Calculated properties

When a Pd-on-Hf substitution in hexagonal Hf2 S1 in #194 (1 in 16) is calculated with DFT (PBEsol), the density of states within about 0.4 eV of the Fermi level is 0.514 states/eV per atom.

When monoclinic Cd1 Ni1 Pd10 in #12 is calculated with r²SCAN+rVV10, the net moment is 0.30 μB per atom.

When a neutral interstitial B atom in cubic Au1 Ir1 V6 in #200 (32-atom cell) is calculated with r²SCAN+SOC, the density of states within about 0.4 eV of the Fermi level is 0.971 states/eV per atom.

We ran HSE06 hybrid DFT on the (100) face of tetragonal Ge1 La1 Ru1 in #129 (17.2 Å film) (remark: doubtful: it includes the strain energy of another functional's geometry) and found that its surface energy is 1.23 J/m².

We ran r²SCAN+SOC on the (110) face of tetragonal Ir8 Nb1 in #139 (17.4 Å film) and found that its work function is 5.26 eV.

We ran DFT-LDA on a Cu-on-Pd substitution in orthorhombic Mg2 Pd1 Y1 in #63 (1 in 6) and found that its density of states within about 0.4 eV of the Fermi level is 0.586 states/eV per atom.

We ran r²SCAN+D4+SOC on the (010) face of orthorhombic Cd2 S2 Te1 Zn1 in #44 (4.2 Å film) (remark: doubtful: it includes the strain energy of another functional's geometry) and found that its surface energy is 0.41 J/m².

We ran PBEsol+DMFT on the (101) face of tetragonal Ag1 Pd1 Sn4 in #123 (11.4 Å film) and found that its largest lasting moment of a d shell in the paramagnet is 0.006 μB, its largest instantaneous moment of a d shell is 0.705 μB and its mass enhancement of the quasiparticles is 1.003.

We ran r²SCAN+SOC on trigonal Ag2 Al3 in #164 and found that its density of states within about 0.4 eV of the Fermi level is 0.280 states/eV per atom.

When the (001) face of orthorhombic Au1 La1 Zn2 in #63 (13.5 Å film) is calculated with r²SCAN+D3(BJ)-ATM, the work function is 3.93 eV.

We ran DFT (PBEsol) on the (100) face of tetragonal Co2 Si2 Y1 in #139 (7.7 Å film) and found that its work function is 4.30 eV.

When a neutral Fe vacancy in FeCo4Al3 in P4/mmm (32-atom cell, from the pure elements) is calculated with MACE-MPA-0 (machine-learned potential), the defect formation energy is 2.04 eV.

We ran DFT (PBEsol) on CsKTl2Se4 in I422 and found that its longitudinal speed of sound in a polycrystal is 2.377 km/s, its transverse speed of sound in a polycrystal is 1.314 km/s and its elastic Debye temperature is 138.6 K.

When an Au-on-Pt substitution (site 1 of 3) in tetragonal Al3 La2 Pt4 Si1 in #115 (1 in 16) is calculated with HSEsol, the density of states within about 0.4 eV of the Fermi level is 0.472 states/eV per atom.

We ran DFT (PBEsol) on monoclinic Cs1 Nb1 Se1 Te3 Tl2 in #8 and found that its energy of formation is -0.50 eV per atom.

When a Te-on-Ge substitution in thortveitite-type Sc$_2$Ge$_2$O$_7$ (1 in 6) is calculated with PBE0, the calculated widest gap near the Fermi level is 5.406 eV and the calculated gap between filled and empty levels is 5.406 eV.